DFT results

[r2SCAN+U] triclinic Mn2VO5 [P-1]: largest atom-resolved magnetic moment = 4.04 μ_B, volume magnetization μ0M = 1.23 T, E(lowest non-FM order) − E(FM) = 3.8 meV per magnetic atom
[r²SCAN] tetragonal EuIr2GeAs [P4/nmm]: largest atom-resolved magnetic moment = 6.79 μ_B, volume magnetization μ0M = 0.00 T, magnitude of the spin polarisation of the Fermi-level density of states = 0.0 %, E(lowest non-FM order) − E(FM) = -13 meV per magnetic atom
[r2SCAN+U+rVV10] InCrF5 [P-1] (remark: the magnetic order is undecided): largest atom-resolved magnetic moment = 3.03 μ_B, volume magnetization μ0M = 0.00 T, E(lowest non-FM order) − E(FM) = 0.0 meV per magnetic atom
[r2SCAN+rVV10] rhombohedral GdBiS3 [R3c] (remark: the magnetic order is undecided): largest atom-resolved magnetic moment = 6.96 μ_B, volume magnetization μ0M = 0.00 T, E(lowest non-FM order) − E(FM) = 0.0 meV per magnetic atom
[r2SCAN+U] orthorhombic FeO2 [Pca2_1]: largest atom-resolved magnetic moment = 3.47 μ_B, volume magnetization μ0M = 0.00 T, magnitude of the spin polarisation of the Fermi-level density of states = 0.0 %, E(lowest non-FM order) − E(FM) = -9 meV per magnetic atom
[HSE] double perovskite Sr2MnTeO6 [P2_1/c]: largest atom-resolved magnetic moment = 4.22 μ_B, volume magnetization μ0M = 0.00 T, E(lowest non-FM order) − E(FM) = -20 meV per magnetic atom
[r2SCAN+U] monoclinic KCrWF7 [Cm]: largest atom-resolved magnetic moment = 2.29 μ_B, volume magnetization μ0M = 0.00 T, E(lowest non-FM order) − E(FM) = -34 meV per magnetic atom
[r²SCAN] monoclinic Na2Ag2F9 [C2/m] (remark: the magnetic order is undecided): largest atom-resolved magnetic moment = 0.71 μ_B, volume magnetization μ0M = 0.00 T, E(lowest non-FM order) − E(FM) = -1 meV per magnetic atom